Computed values

GGA-PBEsol gives lanthanum incorporated on the barium sublattice (La$_\text{Ba}$) (site 3 of 4) in Ba$_{7}$In$_{3}$O$_{2}$ [P2/m, no. 10] (1 out of 14) an energy of substitution of -0.2 eV.
MACE-MPA-0 (machine-learned potential) predicts that a neutral Sc vacancy (12-fold site) in Y2Sc2O [P4/mmm] (30-atom cell, from the pure elements) (remark: doubtful: it relaxed to a cell whose proportions differ from the given one's by over 8%) has a formation enthalpy of 1.6 eV.
LDA gives Ti$_{3}$FeIr$_{2}$ [P4/mmm, no. 123] (remark: doubtful: it includes the strain energy of another functional's geometry) a formation energy from the elements of -0.7 eV per atom.
r²SCAN gives lead incorporated on the indium sublattice (Pb$_\text{In}$) in SrNi$_{4}$In$_{2}$ [I4/mcm, no. 140] (1 out of 8) a density of states N(E) averaged over approximately E$_{F}$ ± 0.4 eV of 0.888 states/eV per atom.
HSE12 gives Nb$_{4}$Mo [I4/m, no. 87] a calculated energy gap of 0.0 eV.
HSE predicts that indium incorporated on the aluminum sublattice (In$_\text{Al}$) in LuAP [Imma, no. 74] (1 out of 8) has a calculated largest spacing between adjacent energy levels near the Fermi level of 6.033 eV and a calculated E$_{gap}$ (HOMO-LUMO) of 6.033 eV.
HSE predicts that Fr$_{2}$PdBr$_{6}$ [Fm-3m, no. 225] has a calculated minimum direct band gap of 1.930 eV.
GGA-PBEsol predicts that Mg$_{2}$ZnNiO$_{4}$ [Cmmm, no. 65] (remark: not the ground state) has a net magnetic moment μ of 0.2 Bohr magnetons per atom.
SevenNet-l3i5 (machine-learned potential) gives CoCu$_{2}$Al$_{8}$ [C2/m, no. 12] a shear modulus (VRH average) of 27.37 GPa, a Hill-averaged Young's modulus of 75.22 GPa, a Voigt-Reuss-Hill Poisson ratio ν$_{VRH}$ of 0.374, a longitudinal sound velocity v$_{l}$ (polycrystalline) of 5.836 km s⁻¹, a shear sound speed (polycrystalline) of 2.616 km s⁻¹ and a Θ$_{D}$ (elastic) of 354.9 K.
r²SCAN+D3(BJ) gives Nb$_{2}$RhS$_{6}$ [C2/m, no. 12] a cell volume per atom of 19 Å3/atom.
GGA-PBEsol predicts that La$_{2}$ScTiO$_{6}$ [P2$_{1}$/c, no. 14] (remark: without LO-TO splitting) has a top zone-centre optical mode of 631 cm-1.
HSE predicts that a (10-10) slab of indium(I) sulfide [P31m, no. 157] (17.1-Å-thick slab) has a calculated energy gap of 0.3 eV.